Computed values

Within r2SCAN+rVV10, Os2NBr8 in C2/m is found to have a number of 5d electrons per osmium atom in filled states of 6.1, an occupied Os 5d band center relative to the valence band maximum of -3.64 eV, a number of 2p electrons per nitrogen atom in filled states of 3.5, an occupied N 2p band center relative to the valence band maximum of -5.97 eV, a number of 4p electrons per bromine atom in filled states of 5.2 and an occupied Br 4p band center relative to the valence band maximum of -2.34 eV.
Within r2SCAN+U, Sr2La2CoFeO8 in Pm is found to have a number of 5d electrons per lanthanum atom in filled states of 1.2, an occupied La 5d band center relative to the valence band maximum of -3.17 eV, a number of 4f electrons per lanthanum atom in filled states of 0.2, an occupied La 4f band center relative to the valence band maximum of -2.33 eV, a number of 3d electrons per cobalt atom in filled states of 7.0 and an occupied Co 3d band center relative to the valence band maximum of -3.77 eV.
Within r²SCAN, Ta3W2Fe in P4/mmm is found to have a number of 5d electrons per tantalum atom in filled states of 4.0, a Ta 5d-band center vs. E_F (occupied states) of -2.43 eV, a number of 5d electrons per tungsten atom in filled states of 5.0, a W 5d-band center vs. E_F (occupied states) of -2.24 eV, a number of 3d electrons per iron atom in filled states of 6.8 and a Fe 3d-band center vs. E_F (occupied states) of -2.16 eV.
Ca2Pt4Ga3 in Cmce was studied in r²SCAN, where its number of 5d electrons per platinum atom in filled states equals 9.1, its Pt 5d-band center vs. E_F (occupied states) equals -3.49 eV, its number of 4s electrons per gallium atom in filled states equals 1.3, its Ga 4s-band center vs. E_F (occupied states) equals -7.11 eV, its number of 4p electrons per gallium atom in filled states equals 2.4 and its Ga 4p-band center vs. E_F (occupied states) equals -3.72 eV.
BaNi2P4 in Immm was studied in r²SCAN, where its number of 5p electrons per barium atom in filled states equals 6.0, its Ba 5p-band center vs. E_F (occupied states) equals -13.41 eV, its number of 3d electrons per nickel atom in filled states equals 8.9, its Ni 3d-band center vs. E_F (occupied states) equals -2.41 eV, its number of 3p electrons per phosphorus atom in filled states equals 3.7 and its P 3p-band center vs. E_F (occupied states) equals -4.55 eV.
Within r2SCAN+rVV10, BaAu2SnSb in I-4m2 is found to have a number of 5p electrons per barium atom in filled states of 6.0, a Ba 5p-band center vs. E_F (occupied states) of -13.73 eV, a number of 5d electrons per gold atom in filled states of 9.7, an Au 5d-band center vs. E_F (occupied states) of -4.76 eV, a number of 5s electrons per tin atom in filled states of 1.7 and a Sn 5s-band center vs. E_F (occupied states) of -6.97 eV.
Within r²SCAN, Zr6RhIn in R-3 is found to have a number of 5p electrons per indium atom in filled states of 2.5 and an In 5p-band center vs. E_F (occupied states) of -2.29 eV.
Within r²SCAN, La2PdAu2 in C2/m is found to have a number of 5d electrons per gold atom in filled states of 9.6 and an Au 5d-band center vs. E_F (occupied states) of -4.92 eV.
V3Ga in Cmcm was studied in r²SCAN, where its number of 3d electrons per vanadium atom in filled states equals 3.9, its V 3d-band center vs. E_F (occupied states) equals -1.49 eV, its number of 4s electrons per gallium atom in filled states equals 1.2, its Ga 4s-band center vs. E_F (occupied states) equals -7.18 eV, its number of 4p electrons per gallium atom in filled states equals 2.7 and its Ga 4p-band center vs. E_F (occupied states) equals -2.82 eV.
Within r²SCAN, ErCr6Ge6 in Amm2 is found to have a number of 5d electrons per erbium atom in filled states of 2.3, an Er 5d-band center vs. E_F (occupied states) of -3.29 eV, a number of 3d electrons per chromium atom in filled states of 5.1, a Cr 3d-band center vs. E_F (occupied states) of -2.38 eV, a number of 4s electrons per germanium atom in filled states of 1.4 and a Ge 4s-band center vs. E_F (occupied states) of -9.08 eV.
Within r²SCAN, TiTaMn2 in P4/mmm is found to have a number of 3d electrons per titanium atom in filled states of 2.9, a Ti 3d-band center vs. E_F (occupied states) of -1.65 eV, a number of 5d electrons per tantalum atom in filled states of 4.1, a Ta 5d-band center vs. E_F (occupied states) of -2.53 eV, a number of 3d electrons per manganese atom in filled states of 6.0 and a Mn 3d-band center vs. E_F (occupied states) of -1.51 eV.
Ce4NbO10 in R-3m was studied in r2SCAN+U, where its number of 5d electrons per cerium atom in filled states equals 1.3, its Ce 5d-band center vs. E_F (occupied states) equals -4.86 eV, its number of 4f electrons per cerium atom in filled states equals 0.9, its Ce 4f-band center vs. E_F (occupied states) equals -2.55 eV, its number of 4d electrons per niobium atom in filled states equals 2.5 and its Nb 4d-band center vs. E_F (occupied states) equals -5.50 eV.
Na2Ag2NpS4 in C2/m was studied in r²SCAN, where its number of 4d electrons per silver atom in filled states equals 9.8, its occupied Ag 4d band center relative to the valence band maximum equals -3.69 eV, its number of 6d electrons per neptunium atom in filled states equals 2.4, its number of 5f electrons per neptunium atom in filled states equals 4.0, its occupied Np 5f band center relative to the valence band maximum equals -0.84 eV and its number of 3p electrons per sulfur atom in filled states equals 4.8.
RbScAu2Sb2 in P-3m1 was studied in r2SCAN+rVV10, where its number of 5s electrons per antimony atom in filled states equals 1.7, its Sb 5s-band center vs. E_F (occupied states) equals -9.65 eV, its number of 5p electrons per antimony atom in filled states equals 4.0 and its Sb 5p-band center vs. E_F (occupied states) equals -3.01 eV.
MgMn3Se4 in Pmn21 was studied in r2SCAN+rVV10, where its number of 3d electrons per manganese atom in filled states equals 5.3, its occupied Mn 3d band center relative to the valence band maximum equals -2.58 eV, its number of 4p electrons per selenium atom in filled states equals 5.2 and its occupied Se 4p band center relative to the valence band maximum equals -2.58 eV.
Within r²SCAN, La3Pd4Ag2 in C2/m is found to have a number of 4d electrons per silver atom in filled states of 9.8 and an Ag 4d-band center vs. E_F (occupied states) of -4.97 eV.
Cu9Ga2Al in P4/mmm was studied in r²SCAN, where its number of 3p electrons per aluminum atom in filled states equals 2.7 and its Al 3p-band center vs. E_F (occupied states) equals -4.17 eV.
Within r²SCAN, SrLa2Pt2 in P4/mbm is found to have a number of 5d electrons per lanthanum atom in filled states of 2.2, a La 5d-band center vs. E_F (occupied states) of -2.32 eV, a number of 4f electrons per lanthanum atom in filled states of 0.2, a La 4f-band center vs. E_F (occupied states) of -2.24 eV, a number of 5d electrons per platinum atom in filled states of 9.1 and a Pt 5d-band center vs. E_F (occupied states) of -3.27 eV.
Within r2SCAN+rVV10, C3H5N3O4S in P-1 is found to have a number of 2p electrons per carbon atom in filled states of 2.3, an occupied C 2p band center relative to the valence band maximum of -5.17 eV, a number of 1s electrons per hydrogen atom in filled states of 0.6, an occupied H 1s band center relative to the valence band maximum of -5.89 eV, a number of 2p electrons per oxygen atom in filled states of 4.6 and an occupied O 2p band center relative to the valence band maximum of -3.39 eV.
La2CoSe in Cmcm was studied in r2SCAN+rVV10, where its number of 5d electrons per lanthanum atom in filled states equals 2.2, its La 5d-band center vs. E_F (occupied states) equals -2.24 eV, its number of 4f electrons per lanthanum atom in filled states equals 0.2, its La 4f-band center vs. E_F (occupied states) equals -1.94 eV, its number of 3d electrons per cobalt atom in filled states equals 7.8 and its Co 3d-band center vs. E_F (occupied states) equals -2.03 eV.
Within r2SCAN+rVV10, C11H12ClO4P in P-1 is found to have a number of 2p electrons per oxygen atom in filled states of 4.5, an occupied O 2p band center relative to the valence band maximum of -4.54 eV, a number of 3p electrons per chlorine atom in filled states of 5.0 and an occupied Cl 3p band center relative to the valence band maximum of -3.83 eV.
C12H16N2O4 in P-1 was studied in r2SCAN+rVV10, where its number of 2p electrons per carbon atom in filled states equals 2.8, its occupied C 2p band center relative to the valence band maximum equals -5.18 eV, its number of 1s electrons per hydrogen atom in filled states equals 0.7, its occupied H 1s band center relative to the valence band maximum equals -5.47 eV, its number of 2p electrons per oxygen atom in filled states equals 4.4 and its occupied O 2p band center relative to the valence band maximum equals -4.09 eV.
Within r2SCAN+rVV10, ZnBeTe2 in Pna21 is found to have a number of 3d electrons per zinc atom in filled states of 10, an occupied Zn 3d band center relative to the valence band maximum of -7.00 eV, a number of 5s electrons per tellurium atom in filled states of 1.6, an occupied Te 5s band center relative to the valence band maximum of -11.30 eV, a number of 5p electrons per tellurium atom in filled states of 4.6 and an occupied Te 5p band center relative to the valence band maximum of -2.70 eV.
CePt3Si in P4mm was studied in r²SCAN, where its number of 3p electrons per silicon atom in filled states equals 2.7 and its Si 3p-band center vs. E_F (occupied states) equals -4.66 eV.